Simulation summary

Crystal; Case; Theory; Remark; Result
amorphous InGaZnO4 (a-InGaZnO4); "Ga atom (bonded to 4 O; 3.77 Å from the defect) at an O vacancy holding one H (charge -1; as H on metal; the missing O was bonded to 3 In and 1 Zn; nearest metals Zn at 1.6 Å, In at 1.9 Å, In at 2.4 Å, In at 2.4 Å and Ga at 3.5 Å)"; LAK on r²SCAN geometries; "such values missed their lab check; a learned potential made the glass; metals trap two of the electrons, and in HSE06 such forms are almost never as stable as charge +1"; quadrupole coupling C_Q of ⁷¹Ga 10.1 MHz
amorphous GaZnO_x (Ga/Zn = 1/1); Ga atom (bonded to 4 O at 1.83 to 1.87 Å) (the higher in coupling of 2 such), no defects, quench #2; r²SCAN; "such values missed their lab check; a learned potential made the glass; the sign means little, as η is near 1"; "quadrupole coupling C_Q of ⁷¹Ga -6.6 MHz; field-gradient asymmetry η 0.92"
amorphous mixed oxide of indium, gallium and zinc in the atomic proportions 10:1:1; "Ga atom (bonded to 4 O; 3.62 Å from the defect) at an O vacancy (charge +2; the missing O was bonded to 2 In, 1 Ga and 1 Zn; nearest metals Zn at 1.9 Å, In at 2.3 Å, In at 2.5 Å, Ga at 2.5 Å and Ga at 3.6 Å)"; r²SCAN; "such values missed their lab check; a learned potential made the glass; the sign means little, as η is near 1"; "quadrupole coupling C_Q of ⁷¹Ga -14.9 MHz; field-gradient asymmetry η 0.94"
amorphous mixed oxide of indium, gallium and zinc in the atomic proportions 3:2:1; "Ga atom (with a share of the trapped electrons; neighbours O at 1.89, 1.91 and 1.94 Å; nearest metal Zn at 2.70 Å; 1.74 Å from the defect) at an O vacancy (charge 0; the missing O was bonded to 2 In, 1 Ga and 1 Zn; nearest metals Zn at 1.7 Å, Ga at 1.7 Å, In at 2.6 Å, In at 3.0 Å and In at 3.7 Å)"; LAK on r²SCAN geometries; "such values missed their lab check; a learned potential made the glass"; "quadrupole coupling C_Q of ⁷¹Ga 19.8 MHz; field-gradient asymmetry η 0.46"
amorphous In-Ga oxide (In:Ga = 1:2); "Ga atom (bonded to 4 O; 3.84 Å from the defect) at an O vacancy (charge +2; the missing O was bonded to 1 In and 2 Ga; nearest metals Ga at 2.1 Å, In at 2.1 Å, Ga at 2.2 Å, Ga at 2.6 Å and Ga at 3.4 Å)"; HSE06 on r²SCAN geometries; "such values missed their lab check; a learned potential made the glass; includes a lasting rearrangement of the glass"; quadrupole coupling C_Q of ⁷¹Ga 22.4 MHz
amorphous Ga2O3 (a-Ga2O3); "Ga atom (bonded to 5 O; 3.52 Å from the defect) at an O vacancy holding one H (charge -1; as H on metal; the missing O was bonded to 3 Ga; nearest metals Ga at 1.7 Å, Ga at 1.9 Å, Ga at 2.2 Å, Ga at 2.7 Å and Ga at 3.2 Å)"; r²SCAN; "such values missed their lab check; a learned potential made the glass; metals trap two of the electrons, and in HSE06 such forms are almost never as stable as charge +1"; "quadrupole coupling C_Q of ⁷¹Ga -18.8 MHz; field-gradient asymmetry η 0.75"
amorphous mixed oxide of indium, gallium and zinc in the atomic proportions 2:2:1; Ga atom (bonded to 5 O at 1.87 to 2.12 Å), no defects, quench #6; r²SCAN; "such values missed their lab check; a learned potential made the glass"; "quadrupole coupling C_Q of ⁷¹Ga 16.1 MHz; field-gradient asymmetry η 0.83"
amorphous In-Ga-Zn oxide (In:Ga:Zn = 1:1:4); Ga atom (bonded to 4 O at 1.82 to 1.88 Å) (the higher in coupling of 2 such), defect-free, quenched sample 4; r²SCAN with semicore states; "such values missed their lab check; a learned potential made the glass"; quadrupole coupling C_Q of ⁷¹Ga 14.3 MHz
amorphous mixed oxide of indium, gallium and zinc in the atomic proportions 1:1:2; "Ga atom (bonded to 4 O; 3.47 Å from the defect) at an O vacancy (charge 0; the missing O was bonded to 2 In and 2 Zn; nearest metals Zn at 1.7 Å, In at 1.7 Å, In at 2.3 Å, Zn at 3.0 Å and Ga at 3.5 Å)"; r²SCAN; "such values missed their lab check; a learned potential made the glass; the structure isn't a minimum in HSE06"; "quadrupole coupling C_Q of ⁷¹Ga 17.6 MHz; field-gradient asymmetry η 0.58"
amorphous mixed oxide of indium, gallium and zinc in the atomic proportions 1:3:6; "Ga atom (bonded to 4 O; 3.73 Å from the defect) at an O vacancy holding two H (charge 0; as two H on metals; the missing O was bonded to 1 Ga and 3 Zn; nearest metals Zn at 2.0 Å, Zn at 2.1 Å, Ga at 2.6 Å, Zn at 2.8 Å and Zn at 3.3 Å)"; HSE06 on r²SCAN geometries; "such values missed their lab check; a learned potential made the glass"; quadrupole coupling C_Q of ⁷¹Ga 9.1 MHz
amorphous InGaO_x (In/Ga = 2/1); "Ga atom (bonded to 4 O; 2.37 Å from the defect) at interstitial H (charge -1; as a hydroxyl; nearest metals Ga at 2.4 Å, In at 2.4 Å, Ga at 2.4 Å, In at 2.7 Å and Ga at 2.7 Å)"; HSE06 on r²SCAN geometries; "such values missed their lab check; a learned potential made the glass; the structure isn't a minimum in HSE06; metals trap two of the electrons, and in HSE06 such forms are almost never as stable as charge +1"; quadrupole coupling C_Q of ⁷¹Ga 24.1 MHz
amorphous mixed oxide of indium, gallium and zinc in the atomic proportions 2:1:2; "Ga atom (bonded to 4 O; 3.49 Å from the defect) at an O vacancy (charge 0; the missing O was bonded to 3 In and 1 Ga; nearest metals Ga at 1.8 Å, In at 2.0 Å, In at 2.4 Å, In at 2.5 Å and Ga at 3.5 Å)"; LAK on r²SCAN geometries; "such values missed their lab check; a learned potential made the glass"; quadrupole coupling C_Q of ⁷¹Ga -22.0 MHz